Simulation summary

crystal & space group & case & theory & remark & result \\
\hline
O(2×2)/Ru(0001) (θ = 0.25 ML, hcp hollow) & - & reaction H2S → SH* + H* (dissociative adsorption), 1.01 nm² supercell & r²SCAN+rVV10 & - & Bader charge of the reacting Ru atom at the transition state 0.08 e; Bader charge of the reacting O atom at the transition state -1.04 e; Bader charge of the reacting S atom at the transition state -0.27 e; Bader charge of the reacting H atom at the transition state 0.44 e \\
reaction Mo((CH3)3CN)2(N(CH3)2)2* → Mo((CH3)3CN)2(N(CH3)2)* + N(CH3)2* on Mo(110) precovered with 1.7 N(CH3)2 per nm² & - & supercell area of 1.75 nm² & rev-vdW-DF2 & this method missed its lab check on clean surfaces' barriers & activation barrier from the adsorbed reactant 0.26 eV; energy of the transition state relative to the gas-phase reactant -3.81 eV; energy of the transition state less that on the clean surface, both relative to the gas 0.15 eV \\
unsupported 6-cation-layer slab model of the rutile (P42/mnm) TiO₂ (101) surface & - & 2×1 supercell, 2 × (NH substituted for O) per 50 Å² cell on each surface & r²SCAN+rVV10 & not checked against measurements & effective coordination number in cation layer 1 (counted from the surface, mean of both faces) 4.6; effective coordination number in cation layer 2 (counted from the surface, mean of both faces) 5.4; effective coordination number in cation layer 3 (counted from the surface, mean of both faces) 5.9 \\
gaseous OsOF & - & name: fluorooxoosmium & B2GP-PLYP-D3(BJ)//ωB97X-D3(BJ) & not checked against measurements; a ground state's spin is unsure & adiabatic ionization energy 9.50 eV \\
trigonal Ta₂N & P-31m & Au hopping between interstitial positions & r2SCAN & not checked against measurements & migration barrier (within the (001) plane) 1.55 eV; migration barrier (in all three dimensions) 2.61 eV; solution energy at the highest saddle (against bulk Au) 8.87 eV \\
gaseous GaI3 & - & name: gallium triiodide & ωB97M-V//ωB97X-D3(BJ) & not checked against measurements & adiabatic ionization energy 9.34 eV; adiabatic electron affinity 2.18 eV \\
hydroxylated m-ZrO₂(-111) slab carrying 4.5 bridging OH per nm² & - & reaction O-H* + Ru(EtCp)2 → O-Ru(EtCp)* + EtCpH (Ru(EtCp)2 = bis(ethylcyclopentadienyl)ruthenium), cell footprint 1.33 nm², gas pressure set to 10 Pa & transition-state theory on HSE06-D3(BJ)//r²SCAN+rVV10 & r2SCAN+rVV10 missed its lab check on sticking probabilities; an upper limit & log10 of the net rate per site in s⁻¹, ignoring competing reactions (150 °C) -12.2; log10 of the net rate per site in s⁻¹, ignoring competing reactions (250 °C) -9.6; log10 of the net rate per site in s⁻¹, ignoring competing reactions (350 °C) -8.4; log10 of the net rate per site in s⁻¹, ignoring competing reactions (450 °C) -7.4 \\
MgCu2-type Al₂Lu & - & orientation-averaged, single crystal, diffuse surface scattering (p = 0) & RPBE + a Boltzmann size-effect model & not checked against measurements; its bulk resistivity comes from a calculation that missed its lab check & square-wire resistivity at 295 K (5 nm wide) 51.7 μΩ cm; square-wire resistivity at 295 K (10 nm wide) 37.1 μΩ cm; square-wire resistivity at 295 K (20 nm wide) 29.8 μΩ cm; square-wire resistivity at 295 K (50 nm wide) 25.6 μΩ cm \\
amorphous oxide with a metal composition of In:Ga:Zn = 1:1:2 & - & O atom (neighbours Ga at 1.91 Å (which has 4 O), Zn at 2.00 Å (4 O), In at 2.20 Å (6 O), In at 2.30 Å (4 O); 3.32 Å from the defect) at an O vacancy holding one H (charge 0; as H on metal; the missing O was bonded to 2 In and 2 Zn; nearest metals In at 1.9 Å, Zn at 2.0 Å, Zn at 2.2 Å, In at 2.7 Å and Zn at 3.5 Å) & r2SCAN & not checked against measurements; a learned potential made the glass; this form is never the stable one in HSE06 & isotropic ¹⁷O hyperfine coupling -47.5 MHz; principal ¹⁷O hyperfine value (smallest in size) -39.8 MHz; principal ¹⁷O hyperfine value (middle in size) -39.9 MHz; principal ¹⁷O hyperfine value (largest in size) -62.9 MHz \\
wurtzite ZnO & P63mc & Cu on Zn's site next to interstitial H, charge +1, spin 1/2, about Cs symmetry, nucleus: Zn with 4 O at 1.96 to 1.98 Å, 3.37 Å from the atom with the most spin, mean of 2 alike & r²SCAN on HSE06 geometries & the isotropic part lacks core polarization & isotropic ⁶⁷Zn hyperfine coupling a -2.29 MHz; axial ⁶⁷Zn hyperfine coupling b (A∥ = a + 2b) 0.36 MHz \\
amorphous Si₃N₄ with surface densities of 4.3 NH₂ and 4.3 NH per nm² & - & reaction [C6H5S]* + Ru(tmm)(CO)3 → [C6H5S]Ru(tmm)(CO)2* + CO (Ru(tmm)(CO)3 = tricarbonyl(trimethylenemethane)ruthenium) at a full inhibitor layer of benzenethiol (bound by PhSH + NH2* → C6H5S* + NH3; 3.4 per nm²), surface cell area 1.16 nm² & r²SCAN+rVV10 & not checked against measurements; a higher saddle may lie on the way; an unconfirmed saddle; its edge-sharing tetrahedra may be unusually reactive; one patch of a glass that a learned potential made; the slab has a lower form & transition-state energy (relative to the separated reactants) 2.62 eV; activation barrier (from the adsorbed state) 3.12 eV \\
Rh(C₂H₄)₂⁺ → C₂H₄⁺ + Rh(C₂H₄) (gas phase) & - & - & ωB97M-V//ωB97X-D3(BJ) & not checked against measurements; a ground state's spin is unsure & dissociation energy at 0 K 4.65 eV \\
HfSiO4 & I41/amd & vacancy of O next to a vacancy of O, charge 0 & r2SCAN & such values missed their lab check & initial-state O 1s binding-energy shift from the perfect crystal (mean over 2 atoms 2.4 Å from the defect's centre) -0.23 eV; initial-state O 1s binding-energy shift from the perfect crystal (mean over 2 atoms 2.5 Å from the defect's centre) 0.06 eV; initial-state O 1s binding-energy shift from the perfect crystal (mean over 2 atoms 3.1 Å from the defect's centre) 0.27 eV; initial-state O 1s binding-energy shift from the perfect crystal (mean over 4 atoms 3.8 Å from the defect's centre) 0.08 eV; initial-state O 1s binding-energy shift from the perfect crystal (mean over 2 atoms 4.0 Å from the defect's centre) 0.02 eV \\
gas-phase dissociative electron attachment e⁻ + MoMeF4 → MoF4 + CH3⁻ & - & - & ωB97M-V//ωB97X-D3(BJ) & not checked against measurements & thermochemical threshold energy at 0 K 1.77 eV \\
reaction step from RhCl(PF₃)₂* and Zn(C₂H₅)* to Rh(PF₃)₂* and Zn(C₂H₅)Cl* on the Rh(111) facet & - & - & harmonic transition-state theory on optB88-vdW//rev-vdW-DF2 & the same calculation in rev-vdW-DF2 missed its lab check on barriers; only an estimate, as no saddle converged; a reactant or product has no intact minimum & log10 of the forward rate constant in s⁻¹ (200 °C, per site at unit coverages) 7.2; log10 of the forward rate constant in s⁻¹ (300 °C, per site at unit coverages) 8.2; log10 of the forward rate constant in s⁻¹ (400 °C, per site at unit coverages) 8.9 \\
cubic RuAl & Pm-3m & freestanding 0.78-nm-thick (111)-oriented thin film, thickness 9 atomic layers, two Al-terminated surfaces, plus an ordered top-side Cl adlayer, areal density 6.5 at./nm², T = 300 K, I ∥ [10-1] & r2SCAN & not checked against measurements & ballistic conductance per width 6.44 G₀/nm; ballistic conductance per cross-sectional area 0.643 ×10¹⁵ S/m²; ratio to the bulk's ballistic conductance per area 0.473; ratio to the bulk's conductivity (at the same constant relaxation time) 0.309; ratio to the clean film's ballistic conductance (along the same crystal direction) 1.30 \\
Ni vacancy on Al/Ni-terminated D513 Ni2Al3(01-11) & - & without reconstruction, thermodynamically most stable termination & r²SCAN + transition-state theory with r²SCAN vibrations & this method missed its lab check on pure metals' adatoms; this ideal face wouldn't be stable in equilibrium & log10 of the defect's own diffusion coefficient in cm²/s at 300 °C (along [100]) -19.5 \\
Ge(001)-(2×1):H & - & reaction Si3H8(g) + H* → SiH3* + Si2H6(g) (exchange with a surface group; the molecule's Si atom gives one of its own H atoms to the leaving group, and takes the surface's) at a surface Ge atom, 2.56 nm² supercell & ωB97M-V//r²SCAN+rVV10 with a CCSD(T) cluster correction & not checked against measurements; a higher saddle may lie on the way & activation barrier (from the adsorbed state) 2.04 eV; transition-state energy (relative to the separated reactants) 1.44 eV; reverse barrier (from the adsorbed products) 2.21 eV; overall barrier (largest rise from any state to a later one, desorption included) 2.04 eV \\
amorphous hydrogenated silicon carbide (a-SiC:H) containing 42 at.% hydrogen (Si₄₀C₄₄H₆₀ model) & - & reaction Si-C + H2 → Si-H + H-C of one molecule with one Si-C bond, one representative site: d(Si–C) = 1.88 Å, attacked Si neighbors 4 C, leaving C neighbors 2 H + 2 Si, ∠Si–C–X = 107°, 108°, 111° from this bond & PBE0-D3(BJ) on r²SCAN+rVV10 geometries & the glass is a bond-switching model & calculated gap of the cell at Γ (before the molecule comes) 4.32 eV; calculated gap of the cell at Γ (with the molecule beside it, before it reacts) 4.32 eV; calculated gap of the cell at Γ (at the transition state) 4.31 eV; calculated gap of the cell at Γ (in the product) 4.36 eV \\
0°-aligned SnS₂-on-GaSe heterobilayer with AbbA-BcA stacking order & - & stacking notation starts at the bottom, capitals mark anions, common in-plane lattice imposed on the layers & optB86b-vdW & not checked against measurements & valence band maximum relative to the vacuum above -6.088 eV; conduction band minimum relative to the vacuum above -5.466 eV \\
atomic H adsorbed on bare rutile GeO2(110) & - & coverage 0.93 per nm² & rev-vdW-DF2//r²SCAN+rVV10 & not checked against measurements; a self-trapped state could be lower; the gap nearly closes, so it's sensitive to the cell and method; depends on the slab's thickness & adsorption energy (negative if bound) -2.97 eV; adsorption energy (against half a free H2 molecule) -0.54 eV \\
cubic BAs & F-43m & Zr on B's site, charge +1, Zr relaxed off the site, no free-carrier scattering, 1e20 defects/cm³ & r²SCAN + T-matrix and Boltzmann transport & this method missed its lab check on dopants that give free carriers & lattice thermal conductivity at 200 K 136 W/(m K); lattice thermal conductivity at 400 K 82.5 W/(m K); lattice thermal conductivity at 600 K 65.7 W/(m K) \\
m-HfO₂ & - & S_O-Nᵢ associate, charge -3, on the O site with 3 Hf at 2.04 to 2.14 Å, atom: S with 3 Hf at 2.32 to 2.51 Å and 6 O at 2.66 to 2.95 Å, part of the defect & r2SCAN & - & Bader charge of S (ground state) -1.11 e \\
bare a-InGaZnO₄ surface & - & Hf atom (bonded to 3 N and 5 C, and to O of the surface) of intact adsorbed HfCp(NMe2)3, coverage 0.86 × 10¹⁴ cm⁻² & r²SCAN ΔSCF on r²SCAN+rVV10 geometries & its lab check passed, but had no case like this; one small patch, and a learned potential made the glass; its calibration, in a metal, may not carry over; less sure for a transition metal in a compound & core-level Hf 4f7/2 binding energy (from the vacuum level of the adsorbate-free surface, calibrated to one measured line) 21.84 eV \\